DFT results

Q: What does DFT (LDA) give for Al2RhTi (space group Pmc2_1)?
A: The calculated E_g is 0.00 eV.

Q: What does DFT-HSE06 give for Al3O14Si2Sr3Ta (space group P321) (lattice fixed to that of Sr3Ga3Si2TaO14)?
A: The calculated E_g is 6.27 eV.